Crystal  Space group  System  Functional  Remark  Calculated band gap [eV]
Zr₃HfSe₈  R3̄m  -  HSE06+D3(BJ)  -  0.6
Cd₂Pb₂S₃Te(010)  Cm  4.1 Å film  r²SCAN  doubtful: the cells may differ in a second way, such as a distortion that only some of them made, so their differences needn't come from the stated change  2.7
In₂Ti(010)  Cmmm  13.1 Å film  r2SCAN+SOC  -  0.0
AlIn₄Sb₅(100)  I4̄m2  9.1 Å film  HISS  -  1.5